Task: estimate the r2SCAN result for orthorhombic Ba2 Fe2 O5 (space group Ama2).
Answer: net moment 0.00 μB per atom

Task: estimate the r2SCAN+rVV10 result for orthorhombic Ba1 Te1 (space group Cmcm).
Answer: density 5.46 g/cm³, energy above competing phases 105 meV/atom and cohesive energy 4.36 eV/atom
In the lab, Ba1 Te1 (Fm-3m) shows a density of 5.13 g/cm³ (298 K) and a cohesive energy of 707 kJ/mol, or 3.66 eV per atom (heats of formation).

Q: What does r2SCAN give for the (2-1-12) surface of ZrSn2O6 (space group P-31m)?
A: The surface energy is 1.36 J/m².

Task: estimate the r2SCAN+rVV10 result for rhombohedral Ga1 Sb1 Sn2 (space group R3m).
Answer: computed band gap 0.00 eV

Q: What does r2SCAN+rVV10 give for tetragonal Al1 O4 P1 (space group I-4)?
A: The density is 1.85 g/cm³, the energy above competing phases is 40 meV/atom and the cohesive energy is 5.96 eV/atom.
In experiments on Al1 O4 P1 (berlinite, P3121), the density is 2.64 g/cm³.

Task: estimate the r2SCAN result for hexagonal Au2 Mn1 Sn3 (space group P6$_{3}$/mmc).
Answer: energy of formation -0.12 eV per atom

Q: What does r2SCAN give for monoclinic Ni3 O6 V2 (space group C2/m)?
A: The density is 5.77 g/cm³, the energy above competing phases is 121 meV/atom and the cohesive energy is 5.43 eV/atom.

Task: estimate the r2SCAN+rVV10 result for orthorhombic Be1 Sb2 Si2 (space group Cmc2$_{1}$).
Answer: net moment 0.00 μB per atom

Task: estimate the r2SCAN+rVV10 result for cubic Bi8 Rh7 Ti9 (space group F-43m).
Answer: density 9.59 g/cm³ and cohesive energy 4.87 eV/atom

Task: estimate the r2SCAN+rVV10 result for triclinic As1 Sb1 Se4 (space group P1).
Answer: computed least direct gap 1.12 eV

Task: estimate the r2SCAN+rVV10 result for galena (PbS) (space group Fm-3m).
Answer: density 7.58 g/cm³ and cohesive energy 3.76 eV/atom
When it is measured, the density is 7.6 g/cm³ (rock salt, 300 K) and the cohesive energy is 574.2 kJ/mol (298 K).

Task: estimate the r2SCAN+rVV10 result for rhombohedral S3 Sb2 (space group R-3m).
Answer: energy of formation -0.24 eV per atom
Experiment gives S3 Sb2 (amorphous) a formation enthalpy of -147 kJ/mol (298 K).

Q: What does r2SCAN give for orthorhombic Sn1 Ti2 Zn3 (space group Immm)?
A: The density is 7.04 g/cm³, the energy above competing phases is 29 meV/atom, the cohesive energy is 3.11 eV/atom and the states at Fermi level is 0.43 per eV per atom.

Q: What does r2SCAN give for orthorhombic B2 Mn1 W2 (space group Cmmm)?
A: The shear modulus is 199 GPa and the Young's modulus is 480 GPa.

Q: What does r2SCAN give for SrCr3Ga5 (space group P4/nmm)?
A: The largest atomic moment is 3.43 μB, the magnetisation is 0.00 T, the size of the spin polarisation at Fermi level is 0.00 % and the lead of parallel spins over the best other order is -205 meV per magnetic atom.

Q: What does r2SCAN+U give for triclinic Co1 Ga1 Ge1 O5 (space group P-1)?
A: The energy of formation is -1.74 eV per atom.